Calculations on cubic SnOS (P213) (+3% [110] uniaxial strain, lateral dimensions fixed) with GGA-PBE yield an energy relative to the unstrained structure of 4.404 meV atom⁻¹ and a uniaxial tensile stress (negative in compression) of 2.642 GPa.
With PW91, we obtain for a 2D form of Mn2P2S3Te3 (remark: doubtful) a work function φ of 4.75 eV.
With GGA-PBEsol, we obtain for t-HfO2 (+0.8% uniaxial deformation along [100]) (remark: without LO-TO splitting) a highest-frequency Γ mode without LO–TO splitting of 662 cm⁻¹. Experiment gives unstrained HfO2 (monoclinic, P21/c) a highest zone-centre phonon of 774 cm⁻¹ (highest Raman-active mode, Raman spectroscopy).
Calculations on trigonal InAuSe2 (P3m1) with RPBE+D3 yield a near-Fermi-level density of states (DOS, window half-width ≈ 0.2 eV) of 0.183 states/eV per atom and a Fermi velocity averaged over the Fermi surface of 3.803 10⁵ m/s.
With WC, we obtain for KLiNb2O6 (R3) a formation energy per atom of -2.65 eV per atom.
With GFN1-xTB (tight binding), we obtain for rhombohedral ordered Ge0.25Si0.75 (R3m) ((0001)-plane biaxial strain: +3%, cell clamped out of plane) an energy relative to the unstrained structure of 22.06 meV atom⁻¹ and an average in-plane stress (tensile positive) of 4.697 GPa.
With GGA-PBEsol, we obtain for orthorhombic MoW2O9 (Cmmm) (+2.25% shear deformation between [001] and [010]) an average nearest-neighbor distance ⟨dNN⟩ of 1.901 Å, a minimum first-shell coordination distance d_min of O of 1.897 Å and a maximum first-shell O–neighbour separation r_max of 1.908 Å.
Calculations on Al4Te2SeS (P3m1) (-1.5% biaxial strain in the (0001) plane) with B3PW91 yield a calculated minimum vertical band gap of 2.536 eV.